First-principles data

rhombohedral Ga3Ni4 [R-3, rhombohedral] | r2SCAN meta-GGA | Re εr at 633 nm wavelength: -4.0 | imaginary permittivity ε″ at 633 nm: 11
CePuAl4 [F-43m] | r2SCAN meta-GGA | Re εr at 633 nm wavelength: -0.54 | imaginary permittivity ε″ at 633 nm: 23
orthorhombic AuMg6Rh5 [Cmmm, orthorhombic] | r2SCAN meta-GGA | Re εr at 633 nm wavelength: -9.4 | imaginary permittivity ε″ at 633 nm: 16
rhombohedral La2PtS [R-3m, rhombohedral] | r2SCAN+rVV10 | Re εr at 633 nm wavelength: 0.14 | imaginary permittivity ε″ at 633 nm: 3.3
tetragonal Ge4Pt3RuSr2 [P-4m2, tetragonal] | r2SCAN meta-GGA | Re εr at 633 nm wavelength: -5.9 | imaginary permittivity ε″ at 633 nm: 20
orthorhombic CsHg2 [Imma, orthorhombic] | r2SCAN meta-GGA | Re εr at 633 nm wavelength: 3.5 | imaginary permittivity ε″ at 633 nm: 3.4
tetragonal AuCu12Ga3 [P4/mmm, tetragonal] | r2SCAN meta-GGA | Re εr at 633 nm wavelength: -14 | imaginary permittivity ε″ at 633 nm: 7.5
Hf3CuAu2Zn3 [P-62m] | r2SCAN meta-GGA | Re εr at 633 nm wavelength: -1.1 | imaginary permittivity ε″ at 633 nm: 26
orthorhombic Ba4GaPd3 [Pmm2, orthorhombic] | r2SCAN meta-GGA | Re εr at 633 nm wavelength: 0.24 | imaginary permittivity ε″ at 633 nm: 11
orthorhombic As2CaRh5 [Immm, orthorhombic] | r2SCAN meta-GGA | Re εr at 633 nm wavelength: -4.7 | imaginary permittivity ε″ at 633 nm: 21
tetragonal CuMg4Rh [I422, tetragonal] | r2SCAN meta-GGA | Re εr at 633 nm wavelength: -8.3 | imaginary permittivity ε″ at 633 nm: 15
rhombohedral In4LaScY2 [R-3m, rhombohedral] | r2SCAN meta-GGA | Re εr at 633 nm wavelength: -5.5 | imaginary permittivity ε″ at 633 nm: 23